Computed values

harmonic transition-state theory on rev-vdW-DF2 run on reaction Ru(acac)* → Ru* + acac* on Ru(10-11), acac: acetylacetonate (remark: this method missed its lab check on barriers; close to its periodic image, so may depend on the cell's size; the barrier may be too low, as DFT didn't follow the whole path) finished: log10 of the forward rate coefficient in s⁻¹ at 200 °C = 5.6, log10 of the forward rate coefficient in s⁻¹ at 300 °C = 6.8, log10 of the forward rate coefficient in s⁻¹ at 400 °C = 7.6
HSE06 (partly with r2SCAN force constants) + T-matrix and Boltzmann transport run on cassiterite (tin dioxide), carbon on the tin site, neutral, C relaxed off the site, like an interstitial beside a vacancy, averaged over directions (remark: the same calculation in r2SCAN missed its lab check) finished: 300 K lattice thermal conductivity at a defect density of 1E17 cm-3 = 47.6 W/m-K, κph (T = 300 K, n_def = 1 × 10¹⁸ cm⁻³) = 46.9 W/m-K, kL (300 K, defect conc. 1e19 cm⁻³) = 41.3 W/m-K, κph (T = 300 K, N_def = 1 × 10²⁰ cm⁻³) = 23.8 W/m-K, κph (T = 300 K, n_def = 1 × 10²¹ cm⁻³) = 8.57 W/m-K
harmonic transition-state theory on RPBE//rev-vdW-DF2 run on reaction Al(EtCp)(CH3)* → Al(CH3)* + (EtCp)* on Al/Co-terminated CoAl(110) finished: log10 of the forward rate coefficient in s⁻¹ at 200 °C = 9.1, log10 of the forward rate coefficient in s⁻¹ at 300 °C = 9.8, log10 of the forward rate coefficient in s⁻¹ at 400 °C = 10.3, base-10 logarithm of the per-site reverse rate constant in s⁻¹ at 300 °C and unit coverages = 4.9
rev-vdW-DF2//r2SCAN+rVV10 run on bare W(110) slab, reaction Mo(NtBu)2(NMe2)2 → Mo(NtBu)(NMe2)2* + NtBu* (Mo(NtBu)2(NMe2)2 = bis(tert-butylimido)bis(dimethylamido)molybdenum) at a full inhibitor layer of trimethoxy(propyl)silane (bound by Si(nPr)(OMe)3 → SiC5H13O2* + CH2O* + ½ H2; 2.0 per nm²), less one molecule per cell,, 1.48 nm² cell (remark: not checked against measurements; the reference layer relaxed to a lower form) finished: energy of the adsorbed products relative to the separated reactants = -0.89 eV
harmonic transition-state theory on r2SCAN+rVV10//rev-vdW-DF2 run on *Al(C2H5)2F → *Al(C2H5)F + *C2H5 on the Al-terminated (100) facet of RuAl (remark: the same calculation in rev-vdW-DF2 missed its lab check on barriers) finished: log10 of the forward rate coefficient in s⁻¹ at 200 °C = 0.0, log10 of the forward rate coefficient in s⁻¹ at 300 °C = 2.3, log10 of the forward rate coefficient in s⁻¹ at 400 °C = 3.8, base-10 logarithm of the per-site reverse rate constant in s⁻¹ at 300 °C and unit coverages = 7.2, log10 of the fraction of gas-phase collisions with the surface that lead to reaction at 300 °C = 0.0
HSE06-D3(BJ)//r2SCAN+rVV10 run on SiO2(101) surface in the α-cristobalite phase with a silanol number of 4.9 OH/nm² (single silanols), etch step (*O)2Si(OH)2 + HCOOH(g) → (*O)Si(OCHO)(OH)2 + *OH (HCOOH breaking the Si-O back bond; once the site has reacted with 1 H2O), 1.63 nm² cell (remark: r2SCAN+rVV10 missed its lab check on barriers) finished: E(TS) − E(adsorbed reactants) = 1.46 eV, ETS (relative to separated reactants) = 0.61 eV, Ea,rev = 0.55 eV
r2SCAN with semicore states run on InGaZnO4 (amorphous, low density, 5.53 g/cm³), O atom (bonded to 2 In, 1 Ga and 1 Zn at 1.92 to 2.29 Å), defect-free, quenched sample 2 (remark: such values missed their lab check; a learned potential made the glass) finished: ¹⁷O quadrupole coupling C_Q (eQV_zz/h) = -1.99 MHz
r2SCAN+rVV10 run on bare Mo(110) slab, H2 adsorbed on a full inhibitor layer of ethanol (bound by EtOH → C2H5O* + ½ H2; 5.9 per nm²), 1.54 nm² cell (remark: this method missed its lab check on layers' densities and losses; the reference surface relaxed to a lower form) finished: molecular E_ads, negative for exothermic adsorption = -0.04 eV
scalar-relativistic r2SCAN run on isolated neutral Ta–Ta atom pair, lowest electronic state found, spin-unrestricted (remark: spin-contaminated, so the true ground state's may differ) finished: net unpaired electron count at an internuclear distance of 0.5 Å = 0.00, net unpaired electron count at an internuclear distance of 1.8 Å = 0.00, net unpaired electron count at an internuclear distance of 2 Å = 0.00
r2SCAN on HSE06 geometries run on monoclinic hafnia, complex of the hydrogen interstitial and the fluorine interstitial, charge -1, spin 1/2, about C1 symmetry, nucleus: F with 3 Hf at 2.10 to 2.49 Å and 2 O at 2.25 Å, part of the defect, 3.45 Å from the atom with the most spin (remark: this charge is never the stable one) finished: spin-up minus spin-down electron count in the atom's Voronoi cell = 0.003 electrons
r2SCAN + SOC + Boltzmann transport with a constant relaxation time run on Pd5CdSe (#123), r2SCAN structure (remark: the same calculation in r2SCAN missed its lab check on Hall coefficients for a constant mean free path; a component's sign depends on the scattering that is assumed) finished: ordinary Hall effect (OHE) coefficient in a weak a-axis magnetic field at 295 K (negative for electrons) = 5.16 ×10⁻¹⁰ m³/C, 295 K low-field ordinary Hall coefficient (B along c, electrons negative, holes positive) = 1.12 ×10⁻¹⁰ m³/C, directional mean of the ordinary Hall coefficient for ωcτ ≪ 1 at 295 K (RH < 0 for electrons) = 3.82 ×10⁻¹⁰ m³/C
r2SCAN run on the bcc W(110) / C40 NbSi2(0001) junction, listed from the bottom up, matched at 11:4 surface cells, strained by up to 2.1%, each crystal's close-packed rows turned from the last one's by 11° (remark: an idealized interface) finished: interface interlayer spacing, W below, NbSi2 above = 2.30 angstrom, shortest cross-interface W-Si distance, bottom W to top NbSi2 = 2.48 angstrom, shortest cross-interface W-Nb distance, bottom W to top NbSi2 = 2.66 angstrom
r2SCAN with semicore states run on a-InGaO (In:Ga = 2:1), O atom (bonded to 2 In and 2 Ga at 1.94 to 2.23 Å), defect-free, quenched sample 2 (remark: such values missed their lab check; a learned potential made the glass; the sign means little, as η is near 1) finished: ¹⁷O quadrupole coupling C_Q (eQV_zz/h) = 1.11 MHz
r2SCAN+rVV10 run on free-standing fluorite (Fm-3m) CeO2(110) slab with 8 cation layers, with 1 × (O replaced by 2 F) on each face per 42 Å² cell (remark: not checked against measurements) finished: percentage change from bulk in the separation of cation layers 1 and 2 (labelled from the surface inwards, mean of upper and lower faces) = -6.2 %, percentage change from bulk in the separation of cation layers 2 and 3 (labelled from the surface inwards, mean of upper and lower faces) = 3.0 %, percentage change from bulk in the separation of cation layers 3 and 4 (labelled from the surface inwards, mean of upper and lower faces) = -1.3 %, percentage change from bulk in the separation of cation layers 4 and 5 (labelled from the surface inwards, mean of upper and lower faces) = 1.0 %
HSE06 on r2SCAN geometries run on amorphous In-Ga-Zn oxide (In:Ga:Zn = 1:1:2), O atom (bonded to 1 In and 2 Ga; 2.93 Å from the defect) at an O vacancy (charge +2; the missing O was bonded to 1 Ga and 2 Zn; nearest metals Zn at 2.4 Å, Zn at 2.5 Å, Ga at 3.0 Å, Zn at 3.6 Å and Zn at 3.6 Å) (remark: such values missed their lab check; a learned potential made the glass) finished: ¹⁷O quadrupole coupling C_Q (eQV_zz/h) = 4.79 MHz
r2SCAN+rVV10 run on ZrSiO4 glass, reaction Zr-O + H2O → Zr-OH + H-O of one molecule with one Zr-O bond, at one 2.02 Å bond picked for a low product, with the attacked Zr bonded to 6 O, and the leaving O to 3 Zr at angles of 92° and 159° to the bond, with the molecule beside it, before it reacts (remark: a learned potential made the glass; other bonds change too) finished: distance of the departing oxygen atom from the attacked zirconium atom = 2.02 angstrom, Zr–O distance (attacked atom to the molecule's O) = 4.29 angstrom, distance of the transferred hydrogen atom from the molecule's oxygen atom = 1.00 angstrom, d(O_leaving–H_transferred) = 2.86 angstrom
HSE06 on r2SCAN geometries run on amorphous multicomponent oxide with In, Ga and Zn cations in a mole ratio of 3:1:1, O atom (bonded to 3 In and 1 Zn; 3.16 Å from the defect) at an O vacancy (charge +2; the missing O was bonded to 2 In and 1 Zn; nearest metals In at 2.6 Å, In at 2.6 Å, Zn at 2.9 Å, Ga at 3.1 Å and In at 3.5 Å) (remark: such values missed their lab check; a learned potential made the glass; includes a lasting rearrangement of the glass) finished: ¹⁷O quadrupole coupling C_Q (eQV_zz/h) = 1.46 MHz
B2GP-PLYP-D3(BJ)//ωB97X-D3(BJ) run on gas-phase dissociative ionization e⁻ + IrCp(C2H4) → IrCp⁺ + C2H4 + 2 e⁻ (remark: not checked against measurements) finished: minimum energy thermochemically required for the reaction at 0 K = 9.48 eV
r2SCAN on HSE06 geometries run on monoclinic gallium(III) oxide, magnesium on the gallium site, charge 0, spin 1/2, on the Ga site with 6 O at a mean 2.00 Å, about C1 symmetry, nucleus: O with 2 Ga at 1.81 to 1.82 Å and 1 Mg at 1.98 Å, 2.86 Å from the atom with the most spin finished: ¹⁷O quadrupole coupling constant = 4.73 MHz, spin-up minus spin-down electron count in the atom's Voronoi cell = 0.068 electrons
ωB97M-V//ωB97X-D3(BJ) run on reaction GaH(NH2)(g) + e⁻ → GaH(g) + NH2⁺(g) + 2e⁻ (remark: not checked against measurements) finished: minimum energy thermochemically required for the reaction at 0 K = 13.22 eV
HSE06 run on sapphire (aluminum oxide), lanthanum on the aluminum site, charge +1, spin 1/2, about C1 symmetry, nucleus: Al with 6 O at 1.78 to 2.22 Å, 2.22 Å from the atom with the most spin finished: ²⁷Al quadrupolar coupling constant = -7.95 MHz, η = 0.74, spin-up minus spin-down electron count in the atom's Voronoi cell = -0.006 electrons, s contribution to the site's PAW-sphere spin magnetisation = -0.002 electrons, site-projected net spin of p character (PAW sphere) = -0.004 electrons, atomic d spin population ρd (PAW sphere) = -0.001 electrons
rev-vdW-DF2 run on reaction HCl* → Cl* + H* on Mo/N-terminated β-Mo2N(001) finished: dTS(Cl-H), breaking bond = 1.41 angstrom, absolute value of the transition-state imaginary frequency, frozen slab = 186 cm^-1, net Bader charge of the adsorbate at the transition state = -0.08 e, zero-point vibrational energy correction to the forward reaction barrier = -0.05 eV
LAK run on O_N substitution in the TaN(001)/amorphous SiO2/TaN(001) sandwich containing 4.0 extra O per nm², 3.5 Å inside the electrode from interface 2, at a site bonded to 6 Ta, 8.0×10¹³ per cm² (remark: one site in one model; the defect moves or rebonds away from this site; not checked against measurements) finished: formation energy with EF at the electrode Fermi level, relative to O2 and N2 molecules = -2.13 eV
DD-r2SCAN run on wurtzite AlN (P63mc), vacancy of Al, in its lowest form at each charge (remark: not checked against measurements) finished: lowest of the three principal elastic dipole components, charge -2, Fermi level pinned to the VBM (positive = lattice dilation) = -5.8 eV, elastic dipole P_mid (intermediate eigenvalue, positive for outward expansion of the crystal), charge -2, EF = VBM = 14.5 eV, elastic dipole tensor, max. principal value (q = -2, EF at VBM, > 0 for expansion) = 17.3 eV
RPBE ΔSCF on r2SCAN+rVV10 geometries run on gaseous butylamine (BuNH2), C atom (bonded to 3 H and C), isolated molecule finished: C 1s core ionization energy (vacuum-level reference, calibrated using one measured peak) = 290.51 eV, C 1s BE shift from C with 4 bonded H neighbors in CH4 vapor = -0.33 eV
RPBE//r2SCAN+rVV10 run on bare (001) face of TiSi2 in the C54 structure (Strukturbericht notation), full inhibitor layer of acetylacetone (enol) (bound by Hacac → C5H7O2* + H*), 1.57 nm² cell, 2.6 molecules per nm² (remark: r2SCAN+rVV10 missed its lab check on layers' densities and losses; the slab has a lower form) finished: mean energy of reaction per molecule = -1.23 eV, ΔE for re-adding the most weakly bound molecule to the layer = -0.72 eV
r2SCAN+rVV10 run on single Ru atom adsorbed on the Cu(100) surface at 1/4 ML I coverage (remark: not checked against measurements; the added element's arrangement is assumed) finished: lowest hopping diffusion barrier = 0.663 eV
transition-state theory on optB88-vdW//r2SCAN+rVV10 run on Cu2O(100) with 5.6 bridging OH per nm² (a model of copper's native oxide), carrying the product of RuCp2 → C10H9Ru* + H* (by C-H scission, and then H2O leaves to the gas, taking the surface's OH with it), reaction Ru(C5H5)(C5H4)* + H2 → RuH(C5H4)* + CpH, 1.43 nm² cell, gas at 10 Pa (remark: not checked against measurements; the precursor's own reaction is doubtful) finished: Arrhenius Ea of the reaction from the adsorbed state at 250 °C = 1.57 eV, decadic logarithm of the rate coefficient in s⁻¹ for reaction out of the adsorbed state at 250 °C = -4.2, log10(k_rev/s⁻¹) at 250 °C = 11.6, kB T² d ln k_des/dT for the gaseous product at 250 °C = 1.10 eV, lg(k_des/s⁻¹) for gaseous product desorption, T = 250 °C = 7.2, log10 of the reactive sticking coefficient at 250 °C = -20.9
transition-state theory on RPBE//r2SCAN+rVV10 run on InN (10-10) surface, otherwise clean, reaction Mg(C5H5)2(g) + NH2* → NH(MgC5H5)* + C5H6(g) (exchange with a surface group; the two bonds swap partners) at a surface In atom, a neighbouring N bears H, 1.61 nm² cell (remark: not checked against measurements; a higher saddle may lie on the way; a lower path may exist; the saddle covers only a later part of the step; the surface rearranged as it relaxed) finished: log10(k/s⁻¹) from the start of the reaction path at 400 °C = -0.6, log10(k/s⁻¹) from the start of the reaction path at 550 °C = 1.9, log10(k/s⁻¹) from the start of the reaction path at 700 °C = 3.7
ωB97X-D3(BJ) run on gaseous AsH2(NEt2)⁺, doublet, cation of: (diethylamino)arsine (remark: the ion is at best metastable) finished: As–H distance (center to ligand) = 1.515 angstrom, arsenic–nitrogen distance = 1.875 angstrom, hydrogen–arsenic–hydrogen angle = 97 degrees, angle subtended at As by H and N = 94 degrees
r2SCAN run on amorphous multicomponent oxide with In, Ga and Zn cations in a mole ratio of 2:2:1, Zn atom (bonded to 4 O at 1.90 to 2.02 Å), defect-free, quenched sample 5 (remark: such values missed their lab check; a learned potential made the glass) finished: ⁶⁷Zn quadrupole coupling constant (C_Q) = -13.8 MHz, quadrupole asymmetry parameter η = 0.52
r2SCAN on r2SCAN+rVV10 geometries run on fluorinated monoclinic ZrO2(001) surface with 7.5 bridging F atoms per nm², surface F atom (bonded to 2 Zr; level with the surface's top heavy atom; one of 4 alike) finished: ground-state q_Bader(F) = -0.75 e, Bader charge on F in the core-hole state, including the charge of the hole = -0.01 e